Simulation summary

compound  system  theory  remark  result
SiCl₃ adsorbed on tetragonal MoSi₂(110) with mixed Mo/Si termination  -  RPBE//rev-vdW-DF2  the same calculation in rev-vdW-DF2 missed its lab check  E_form (ref. HCl(g), SiH₄(g), H₂(g)) -2.56 eV
OH adsorbed on Ir(111) precovered with 7.8 O per nm²  1.03 nm² cell  rev-vdW-DF2  this method missed its lab check on clean surfaces  formation energy w.r.t. H₂O(g) + H₂(g) 0.61 eV; adsorption energy difference from the bare surface (positive if weaker) 0.41 eV
SiH₃SiH₂SiH₂/NiSi(111) with mixed Ni/Si termination  -  RPBE//rev-vdW-DF2  the same calculation in rev-vdW-DF2 missed its lab check  formation energy w.r.t. SiH₄(g) + H₂(g) -0.12 eV
RuO(cymene) adsorbed on Ru(0001)  cymene: p-cymene  rev-vdW-DF2  this method missed its lab check  E_f (vs. Ru(s), CH₄(g), H₂O(g), H₂(g)) 7.42 eV
Cl_O defect in a-In-Zn-O (In/Zn = 2/1)  at an O site originally bonded to Zn at 2.07 Å, Zn at 2.10 Å, In at 2.17 Å, In at 2.32 Å, Fermi level at the conduction band minimum, against ½Cl2 and ½O2  HSE06 (relaxed in HSE06)  a learned potential made the glass; not checked against measurements; one site in one model  defect formation energy, q = +1 0.51 eV
OCHNCHCO adsorbed on Cu(111)  -  optB88-vdW//rev-vdW-DF2  the same calculation in rev-vdW-DF2 missed its lab check  formation energy referenced to gas-phase H₂O, CH₄, NH₃ and H₂ 5.50 eV
SiFCH₃ adspecies on the Si termination of NiSi₂(111)  -  RPBE//rev-vdW-DF2  the same calculation in rev-vdW-DF2 missed its lab check  formation energy referenced to gas-phase CH₄, SiH₄, HF and H₂ -0.52 eV
CH3C adsorbed on Si-terminated HfSi(210) (axes b < c < a)  -  rev-vdW-DF2  this method missed its lab check  formation energy w.r.t. CH₄(g) + H₂(g) 1.63 eV